Computed values

When the (11-20) surface of Ru (R-3m) (5.4 Å film) is calculated with AM05 (remark: doubtful: it includes the strain energy of another functional's geometry), the surface energy is 3.67 J/m2.
We ran DFT (PBEsol) on the (110) surface plane of tetragonal Zr₅MoRh₄ (P4/mmm) (d_slab = 7.0 Å) and found that its surface energy is 1.91 J/m2.
When the (110) surface of ZrTa3Ga2 (Fmm2) (6.7 Å film) is calculated with PET-OMAD-S (machine-learned potential), the surface energy is 2.22 J/m2.
We ran DFT (PBEsol) on the (11-20) surface plane of trigonal Li₂Nb₂Se₃S (P3m1) (d_slab = 5.2 Å) (remark: doubtful: the cell isn't fully relaxed) and found that its surface energy is 1.25 J/m2.
We ran EAM (force field) on the (010) surface plane of monoclinic CoCu₂Al₄ (Cm) (d_slab = 4.1 Å) and found that its surface energy is 1.50 J/m2.
We ran r2SCAN meta-GGA on the (100) surface plane of B19 TiPd (Pmma) (d_slab = 13.6 Å) and found that its surface energy is 1.88 J/m2.
We ran HSEsol+SOC on the (11-20) surface plane of rhombohedral BaSiF₆ (R-3m) (d_slab = 7.2 Å) (remark: doubtful: it includes the strain energy of another functional's geometry) and found that its surface energy is 0.28 J/m2.
We ran r2SCAN meta-GGA on the (100) surface plane of tetragonal PoGa₂Se₄ (I4/m) (d_slab = 11.3 Å) and found that its surface energy is 0.28 J/m2.
When the (10-10) surface plane of hexagonal MnNiSn (P6₃/mmc) (d_slab = 11.2 Å) is calculated with r2SCAN meta-GGA, the surface energy is 1.39 J/m2.
When the (10-10) surface plane of rhombohedral NaLuO₂ (R-3m) (d_slab = 4.8 Å) is calculated with DFT (PBEsol), the surface energy is 1.89 J/m2.
When the (100) surface of PtNi8 (I4/mmm) (7.5 Å film) is calculated with PET-OMat-S (machine-learned potential), the surface energy is 2.27 J/m2.
We ran PET-MAD-S 1.6 (machine-learned potential) on the (110) surface plane of tetragonal ScTi₄Rh₅ (P4/mmm) (d_slab = 8.4 Å) and found that its surface energy is 1.80 J/m2.
When the (110) surface plane of tetragonal CdHgTe₂ (I-42d) (d_slab = 11.5 Å) is calculated with HSE06 hybrid DFT, the surface energy is 0.18 J/m2.
We ran AM05 on the (101) surface plane of tetragonal PtIn₂ (I4/mcm) (d_slab = 6.4 Å) (remark: doubtful: it includes the strain energy of another functional's geometry) and found that its surface energy is 0.98 J/m2.
When the (11-20) surface plane of hexagonal Hf₂AsP (P6₃/mmc) (d_slab = 9.2 Å) is calculated with HSE06 hybrid DFT (remark: doubtful: it includes the strain energy of another functional's geometry), the surface energy is 1.84 J/m2.
When the (100) surface plane of orthorhombic CsRb₂MgBr₅ (Immm) (d_slab = 10.5 Å) is calculated with DFT (PBEsol), the surface energy is 0.17 J/m2.
We ran vdW-DF-cx on the (110) surface plane of monoclinic K₃Sb₂ (C2/c) (d_slab = 6.4 Å) (remark: doubtful: it includes the strain energy of another functional's geometry) and found that its surface energy is 0.30 J/m2.
We ran PET-MAD-S 1.6 (machine-learned potential) on the (11-20) surface plane of rhombohedral Ba₂Pt₂Al (R-3m) (d_slab = 8.7 Å) and found that its surface energy is 0.67 J/m2.
When the (010) surface plane of monoclinic double perovskite Sr₂ScNbO₆ (d_slab = 5.7 Å) is calculated with DFT (PBEsol), the surface energy is 1.10 J/m2.
When the (001) surface plane of orthorhombic CaPb₄S₅ (Immm) (d_slab = 10.4 Å) is calculated with r2SCAN meta-GGA, the surface energy is 0.61 J/m2.
We ran PET-MAD-S 1.6 (machine-learned potential) on the (11-20) surface plane of trigonal CdZn₃S₂Te₂ (P3m1) (d_slab = 8.3 Å) and found that its surface energy is 0.29 J/m2.
We ran HSE06 hybrid DFT on the (110) surface of RhGaO4 (I41md) (11.2 Å film) (remark: doubtful: it includes the strain energy of another functional's geometry) and found that its surface energy is 1.30 J/m2.
We ran DFT-LDA on the (101) surface plane of tetragonal Sc₅Pt₄Sn (P4/mmm) (d_slab = 12.8 Å) (remark: doubtful: it includes the strain energy of another functional's geometry) and found that its surface energy is 1.94 J/m2.
We ran DFT-LDA on the (001) surface plane of tetragonal BaIr₄Si₄ (I4/m) (d_slab = 8.2 Å) (remark: doubtful: it includes the strain energy of another functional's geometry) and found that its surface energy is 1.98 J/m2.